| formula | symmetry | case | functional | remark | result |
|---|---|---|---|---|---|
| tetragonal Ba2PdO4 (barium palladium oxide) | I4/mmm | - | r2SCAN | - | elongation of the equilibrium shape 1; flatness of the equilibrium shape 1.567; share of the equilibrium shape on its main form of face 47 %; mean surface energy of the equilibrium shape 0.64 J/m²; formation energy of a 5 nm particle -1.886 eV per atom; sphericity of the equilibrium shape 0.83 |
| tetragonal NaAlTe2 (sodium aluminum telluride) | I4/mcm | - | r2SCAN | - | volume 29 Å³/atom |
| tetragonal NbMoN (niobium molybdenum nitride) | P4/nmm | - | r2SCAN | - | volume 12 Å³/atom |
| rhombohedral NbBS | R-3m | - | r2SCAN+rVV10 | - | exfoliation energy 25.2 meV/Å² |
| TlSnTe2 | P-3m1 | (0001) surface | r2SCAN | - | adsorption energy of whole H2O in r2SCAN -0.34 eV |
| orthorhombic InGaN2 (indium gallium nitride) | Pmc21 | (010) slab | r2SCAN | - | surface energy 1.6 J/m2 |
| Hg2SiO4 | Fddd | scheme: MBD-FI, parts: layers | HSE06 without dispersion (on r2SCAN+D4's structures) | - | exfoliation energy in HSE06 without a dispersion term 21.3 meV/Å² |
| tetragonal YSi3 (yttrium silicide) | I4/mmm | N_i | r2SCAN | - | binding energy of one added N atom 1.14 eV; volume that one added N atom takes up 13.2 Å³; change of the cell's net moment with one N atom added 0.00 μB |
| Sc5O2 | C2/c | (510) surface | RPBE | on (510), with the saddle 0.09 eV below the gas | barrier to splitting gaseous NH3 in RPBE 0.00 eV |
| hexagonal Ta2Mn3Ru intermetallic | P63/mmc | - | r2SCAN | - | largest atomic moment 2.60 μB; magnetisation 0.00 T; size of the spin polarisation at Fermi level 0.00 %; lead of parallel spins over the best other order -90 meV per magnetic atom |
| Mg4SiS6 | Cc | - | HSE06 | - | calculated band gap 3.8 eV |
| wurtzite-derived manganese germanium nitride | - | F_i | r2SCAN | - | volume that one added F atom takes up 7.0 Å³; change of the cell's net moment with one F atom added 1 μB |